Simulation summary

hybrid DFT (HSE06) run on c-BN, vanadium dopant on a boron site, minimum-energy configuration at every charge state (remark: not checked against measurements) finished: ΔE^f (q = -1, EF = Ev, hydrostatic, ΔV/V0 = -1.5%) = 468 meV, ΔE^f (q = -1, EF = Ev, hydrostatic, ΔV/V0 = +1.5%) = -458 meV, strain-induced change in formation energy of the defect in charge state -1 with the Fermi level at the valence band maximum, most favourable orientation, (001) biaxial strain of -2% = 816 meV, strain-induced change in formation energy of the defect in charge state -1 with the Fermi level at the valence band maximum, most favourable orientation, (001) biaxial strain of +2% = -1199 meV, change in defect formation energy at -1% strain under uniaxial stress along [110] for charge state -1, most favorable orientation, Fermi level at the VBM = 151 meV
r2SCAN+rVV10 run on Co(CO)3(NO) adsorbed on bare NiAl(110), coverage 1.08 per nm², intact (remark: this method missed its lab check) finished: adsorption energy E_ads (negative = exothermic) = -2.42 eV
LC-ωPBE-D3(BJ)/SMD//B3LYP-D4 run on the aqueous cleavage of the Si-N bond of Si(NH2)F2-NHSiH3 (a cluster model of silicon nitride) by acid hydrolysis with H3O⁺, 3 further explicit waters, etchant at 1 mol/L, associative path (remark: this method missed its lab check; probably overstates the barrier, as another protonated group would leave first; ωB97M-V's Si-N barriers are far below those from measured etch rates) finished: Gibbs free energy barrier at 25 °C (largest rise from the reactants or any preceding minimum) = 47.8 kJ/mol, log10 of the per-bond transition state theory rate in s⁻¹ at 25 °C in 1 M etchant = 4.4
ωB97M-V//ωB97X-D3(BJ) run on gaseous RuCp2, name: bis(cyclopentadienyl)ruthenium finished: vertical ionization energy = 7.31 eV
DFT (r2SCAN) run on TaN (P-6m2, no. 187), unsupported 0.72-nm-thick nanosheet with (0001) faces, made, 5 atomic layers thick, Ta-terminated top and bottom, top side covered with 6.7 ordered N adatoms per nm², current in the [1-100] direction at 300 K (remark: not checked against measurements) finished: ballistic conductance per unit width = 6.44 G₀/nm, area-normalized ballistic conductance = 0.691 ×10¹⁵ S/m², (G_bal/A)/(G_bal/A)_bulk = 19.3, σ/σ_bulk (same constant τ) = 15.6
transition-state theory on HSE06-D3(BJ)//r2SCAN+rVV10 run on a-Al2O3 with an OH site density of 7.2 sites/nm², tetrakis(dimethylamido)molybdenum adsorbed on a full inhibitor layer of acetylacetone (enol) (bound by Hacac + OH* → C5H7O2* + H2O; 3.6 per nm²), 1.11 nm² supercell (remark: not checked against measurements; one patch of a glass that a learned potential made; the slab has a lower form; with estimated vibrations) finished: log10 k_des (k_des in s⁻¹) for desorption of the intact molecule at 150 °C = 11.7
DFT (r2SCAN) run on Ga2O3 (C2/m, no. 12), monoclinic β-Ga₂O₃ type, a > c > b, β = 104°, under uniaxial compressive stress along [010] finished: bond distance r_Ga–O (bond stretched most by the load, compressive strain 10%) = 2.132 Å
HSE06 on r2SCAN geometries run on a-InGaZnO4 (low density, 4.75 g/cc), O atom (bonded to 2 In and 1 Zn; 3.10 Å from the defect) at an O vacancy holding two H (charge +2; as one H on metal and a hydroxyl; the missing O was bonded to 2 In and 1 Ga; nearest metals Ga at 1.7 Å, In at 2.0 Å, In at 2.4 Å, Ga at 3.3 Å and Zn at 3.8 Å) (remark: such values missed their lab check; a learned potential made the glass) finished: ¹⁷O quadrupole coupling C_Q (eQV_zz/h) = 5.56 MHz
DFT (r2SCAN) run on gallium zinc oxide (amorphous, 5 Ga per 1 Zn), Ga atom (bonded to 4 O and 1 H; to 5 O without the defect; 1.73 Å from the defect) at an O vacancy holding two H (charge 0; as two H on metals; the missing O was bonded to 3 Ga; nearest metals Ga at 1.6 Å, Ga at 2.0 Å, Ga at 2.1 Å, Ga at 3.5 Å and Ga at 3.5 Å) (remark: such values missed their lab check; a learned potential made the glass) finished: C_Q(⁷¹Ga) = -10.6 MHz, electric-field-gradient (EFG) asymmetry η = 0.84
scalar-relativistic r2SCAN run on isolated neutral Li–In atom pair, energetically lowest electronic state obtained finished: energy of the highest occupied orbital at an internuclear distance of 0.8 Å = -5.05 eV, energy of the highest occupied orbital at an internuclear distance of 0.9 Å = -4.81 eV, energy of the highest occupied orbital at an internuclear distance of 1 Å = -4.65 eV, energy of the highest occupied orbital at an internuclear distance of 1.1 Å = -4.51 eV, energy of the highest occupied orbital at an internuclear distance of 1.2 Å = -4.36 eV, energy of the highest occupied orbital at an internuclear distance of 1.3 Å = -4.22 eV
rev-vdW-DF2 run on *SiH2F → *SiHF + *H on NiSi2(111) (Si-terminated) (remark: not checked against measurements) finished: reaction energy with each species adsorbed separately = 0.05 eV
RPBE//rev-vdW-DF2 run on Rh(CH2CHCHCH) adsorbed on the Rh(111) surface (remark: the same calculation in rev-vdW-DF2 missed its lab check) finished: formation energy relative to Rh(s), CH4(g) and H2(g) = 5.64 eV